Q: What does DFT (r2SCAN) give for (30-34)[1-210] symmetric tilt grain boundary in hcp Hf (remark: not checked against measurements)?
A: The work of separation is 3.31 J/m².